{"compound": "YAlSi2", "space_group": "P-3m1", "method": "DFT-r2SCAN", "density of states within about 0.4 eV of the Fermi energy [states/eV per atom]": 0.278}
{"compound": "Ge2SSe2Sn", "space_group": "P3m1", "method": "TPSS", "remark": "doubtful: it includes the strain energy of another functional's geometry", "E_form [eV per atom]": -0.32}
{"compound": "CV2", "space_group": "P-3m1", "method": "DFT-PBEsol", "density of states within about 0.4 eV of the Fermi energy [states/eV per atom]": 0.636}
{"compound": "As4Ca2Cu3Mg", "space_group": "P-4m2", "method": "r2SCAN+rVV10", "density of states within about 0.4 eV of the Fermi energy [states/eV per atom]": 0.125}
{"compound": "AgNb3O8", "space_group": "Cm", "method": "DFT-PBEsol", "theoretical largest energy gap near the Fermi level [eV]": 1.921, "theoretical energy gap between occupied and unoccupied states [eV]": 1.921}
{"compound": "CaCu2F8Sr", "space_group": "I-4", "system": "neutral hydrogen in an interstitial position, cell size N_atoms = 24", "method": "LDA+U", "total spin moment m_s of the cell [μ_B]": 3, "maximum spin magnetic moment on a single atom [μ_B]": 0.734}
{"compound": "Bi2CuZr6", "space_group": "P31m", "system": "arsenic incorporated on the bismuth sublattice, 1 out of 6", "method": "BEEF-vdW", "density of states within about 0.4 eV of the Fermi energy [states/eV per atom]": 0.877}
{"compound": "Mg3PdZn", "space_group": "C2/m", "system": "(110) surface plane, d_slab = 8.7 Å", "method": "r2SCAN+SOC", "remark": "doubtful", "density of states within about 0.2 eV of the Fermi energy [states/eV per atom]": 0.365}
{"compound": "TiNiAl2", "space_group": "P4/mmm", "system": "(110) surface, 10.0 Å film", "method": "DFT-PBEsol", "density of states within about 0.2 eV of the Fermi energy [states/eV per atom]": 0.766}
{"compound": "Ir3MgNb2", "space_group": "P4/mmm", "system": "neutral niobium-on-magnesium antisite defect, cell size N_atoms = 24", "method": "DFT-HSE06", "density of states within about 0.4 eV of the Fermi energy [states/eV per atom]": 0.579}
{"compound": "In2NiPd", "space_group": "Fm-3m", "method": "DFT-HSE06", "density of states within about 0.4 eV of the Fermi energy [states/eV per atom]": 0.311}
{"compound": "AgLaOSe", "space_group": "P4/nmm", "system": "neutral lanthanum self-interstitial, 32-atom supercell, referenced to the pure elements", "method": "DFT-HSE06", "remark": "doubtful: it includes the strain energy of another functional's geometry", "defect formation energy [eV]": 4.00}